Calculated properties

reaction CH2CH(C)O* + O* → CHCH(C)O* + OH* on the Mo(111) surface / RPBE//rev-vdW-DF2 (remark: not checked against measurements) / reaction energy with each species adsorbed separately -0.01 eV
dissociation of adsorbed HN(CH3)2 into adsorbed CH3NHCH2 and H on Ru(10-11) / rev-vdW-DF2 (remark: not checked against measurements) / reaction energy with each species adsorbed separately -0.48 eV